DFT results

(100) SrPt2ZnGe surface in No. 119, 8.7 Å slab / HISS (remark: doubtful) / average DOS within approximately ±0.2 eV of the Fermi level: 0.330 states/eV per atom
(101) MnRh5In4 surface in No. 123, 9.3 Å slab / r2SCAN / average DOS within approximately ±0.2 eV of the Fermi level: 0.462 states/eV per atom / spin polarization P close to the Fermi level: 9.39 % / maximum site-projected spin moment: 4.095 Bohr magnetons
(001) ZrRh8Sb2 surface in No. 71, 18.2 Å slab / PBEsol / average DOS within approximately ±0.2 eV of the Fermi level: 0.954 states/eV per atom
(11-20) CaMn2Sb2 surface in No. 164, 4.2 Å slab / LDA (remark: not the ground state) / average DOS within approximately ±0.2 eV of the Fermi level: 0.849 states/eV per atom / spin polarization P close to the Fermi level: -33.57 % / maximum site-projected spin moment: 3.682 Bohr magnetons
(100) Sr3Cu2Ga7 surface in No. 12, 4.6 Å slab / BEEF-vdW (remark: doubtful) / average DOS within approximately ±0.2 eV of the Fermi level: 0.548 states/eV per atom
(11-20) Sr3Ca5 surface in No. 166, 6.0 Å slab / HSE06 (remark: doubtful) / average DOS within approximately ±0.2 eV of the Fermi level: 1.469 states/eV per atom
HfGaAl in No. 129 / optB88-vdW / average DOS within approximately ±0.2 eV of the Fermi level: 0.387 states/eV per atom
(010) W7Ag surface in No. 65, 8.9 Å slab / r2SCAN+SOC / average DOS within approximately ±0.2 eV of the Fermi level: 0.690 states/eV per atom
(100) PdAl3 surface in No. 62, 16.8 Å slab / r2SCAN+D3(BJ) / average DOS within approximately ±0.2 eV of the Fermi level: 0.311 states/eV per atom
(0001) Au2Ga2Sn surface in No. 194, 19.1 Å slab / HSE06 (remark: doubtful) / average DOS within approximately ±0.2 eV of the Fermi level: 0.292 states/eV per atom
(101) NbRu3Ge2 surface in No. 123, 8.6 Å slab / PBEsol / average DOS within approximately ±0.2 eV of the Fermi level: 0.664 states/eV per atom
TaCo in Cmcm, (010) surface, 4.1 Å film / AM05 / average DOS within approximately ±0.2 eV of the Fermi level: 1.463 states/eV per atom
(100) Hf4ZrC2N3 surface in No. 12, 14.0 Å slab / HSE12 / average DOS within approximately ±0.2 eV of the Fermi level: 0.152 states/eV per atom
NiGeP3 in No. 9 / r2SCAN+rVV10 / average DOS within approximately ±0.2 eV of the Fermi level: 0.308 states/eV per atom
(100) MgLaCu2Al surface in No. 119, 4.1 Å slab / HSE06 (remark: doubtful) / average DOS within approximately ±0.2 eV of the Fermi level: 0.742 states/eV per atom
WFe2Al in No. 123 / MS-B86bl / average DOS within approximately ±0.2 eV of the Fermi level: 0.804 states/eV per atom / average vF: 2.866 10⁵ m/s
(110) Ni2AuCu surface in No. 99, 5.7 Å slab / HSE06 / average DOS within approximately ±0.2 eV of the Fermi level: 0.244 states/eV per atom / spin polarization P close to the Fermi level: 0.99 % / maximum site-projected spin moment: 1.013 Bohr magnetons
(110) Ta3MnRu2 surface in No. 123, 8.6 Å slab / r2SCAN / average DOS within approximately ±0.2 eV of the Fermi level: 0.693 states/eV per atom
Mn2Bi3, (0001) film, about 9 Å thick / AM05 / average DOS within approximately ±0.2 eV of the Fermi level: 0.777 states/eV per atom / spin polarization P close to the Fermi level: -12.14 % / maximum site-projected spin moment: 4.149 Bohr magnetons
Sr2Cu2Zn in No. 71 / PBEsol / average DOS within approximately ±0.2 eV of the Fermi level: 0.526 states/eV per atom
(110) TiMo2Al surface in No. 216, 6.6 Å slab / HSE06 / average DOS within approximately ±0.2 eV of the Fermi level: 0.476 states/eV per atom
(101) CoAuSn4 surface in No. 123, 11.1 Å slab / PBEsol / average DOS within approximately ±0.2 eV of the Fermi level: 0.521 states/eV per atom
(110) GaGe2Bi surface in No. 122, 8.5 Å slab / PBEsol / average DOS within approximately ±0.2 eV of the Fermi level: 0.221 states/eV per atom
CaPt2GeSi in P4/nmm, (100) surface, 8.5 Å film / rev-vdW-DF2 / average DOS within approximately ±0.2 eV of the Fermi level: 0.563 states/eV per atom